[r2SCAN] tetragonal RhFeHf2 (space group P4/mmm, No. 123): avg. Bader vol. (Hf) = 13.8 Å3, avg. Bader vol. (Fe) = 17.1 Å3, avg. Bader vol. (Rh) = 21.5 Å3
[r2SCAN+rVV10] cubic YAgCs2Cl6 (space group Fm-3m, No. 225): calculated direct band gap deformation potential ∂Eg,dir/∂ln V = 2.64 eV, B = 31.6 GPa